Computed values

Formula; Symmetry; Functional; Remark; Result; expt.
rhodium(100)/monoclinic hafnium oxide (101̄) contact; -; r2SCAN+rVV10 with HSE06 band edges; this method failed a lab check: a barrier's change between two metals on one substrate; "n-type Schottky barrier height 2.56 eV; p-type Schottky barrier height 3.10 eV"; -
cubic zinc sulfide (100) on copper cadmium tin sulfide (001), fit 2; -; r2SCAN+rVV10; -; "interfacial work of separation 1.18 J m⁻²; closest atomic contact across the interface 2.27 Å; interface dipole Δ 0.669 eV"; -
F-43m AlAs(110) on Fm-3m HfO2(110); -; r2SCAN+rVV10; -; "interfacial work of separation 1.33 J m⁻²; closest atomic contact across the interface 1.73 Å; interface dipole Δ 2.43 eV"; -
sodium fluoride (100)/K₂PtS₂(013) heterostructure, fit 2; -; r2SCAN+rVV10 with HSE06 band edges; -; "band offset VBM(NaF) − VBM(K₂PtS₂) -4.64 eV; band offset CBM(NaF) − CBM(K₂PtS₂) 1.80 eV"; -
calcium peroxide (001) on tin dioxide (110); -; r2SCAN+rVV10; -; "interfacial work of separation 0.719 J m⁻²; closest atomic contact across the interface 2.34 Å; interface dipole Δ -0.654 eV"; -
hexagonal niobium nitride NbN; P6̄m2; r2SCAN; -; "ρ 8.28 g/cm³; decomposition energy ΔEd (compound minus competing phases) 12 meV atom⁻¹; cohesive energy (E_coh) 6.94 eV/atom; total density of states (TDOS) at EF 0.15 per eV per atom"; "NbN (NaCl type, Fm-3m): cohesive energy 7.405 eV per atom; NbN (phase not stated): density 8470 kg/m³"
tantalum disilicide (0001) on vanadium nitride (100); -; r2SCAN+rVV10; -; "interfacial work of separation 2.42 J m⁻²; closest atomic contact across the interface 2.14 Å; Φ(TaSi₂) − Φ(VN) 0.623 eV"; -
Y₂BiO₂(001) on titanium nitride (100); -; r2SCAN+rVV10; -; "interfacial work of separation 1.54 J m⁻²; closest atomic contact across the interface 2.46 Å; Φ(Y₂BiO₂) − Φ(TiN) 1.35 eV"; -
magnesium bromide (0001)/yttrium oxyfluoride (0001) heterostructure; -; r2SCAN+rVV10 with HSE06 band edges; -; "band offset VBM(MgBr₂) − VBM(YOF) -0.600 eV; band offset CBM(MgBr₂) − CBM(YOF) -1.80 eV"; -
iridium(001) on top of zirconia(101) (tetragonal zirconia structure); -; r2SCAN+rVV10; this method failed a lab check: a work of adhesion's change between two substrates; "interfacial work of separation 1.65 J m⁻²; W_adh (upper limit 2 × metal surface energy) 1.65 J m⁻²; equilibrium wetting angle θeq 122 degrees"; -
Sr-doped Cu at 800 K; -; r2SCAN; -; "grain boundary segregation free energy -1.95 eV; segregation energy at the most favourable site -2.33 eV; volume misfit of the solute atom 20.6 Å3"; -
hexagonal Y-Cu-In compound YCuIn; P6̄2m; r2SCAN; -; "shear modulus G 45 GPa; elastic modulus 114 GPa"; -